When substitutional silver in germanium (at the measured lattice, charge -2, spin 1/2, about Cs symmetry, nucleus: Ge with 4 Ge at 2.44 to 2.45 Å, 3.99 Å from the atom with the most spin, mean of 3 alike) is calculated with HSE06 (remark: probably depends on the cell's size; sensitive to the k-mesh; the isotropic part lacks core polarization), the ⁷³Ge isotropic HF parameter a is -6.79 MHz and the anisotropic ⁷³Ge hyperfine coupling constant b (A∥ = a + 2b) is -1.24 MHz.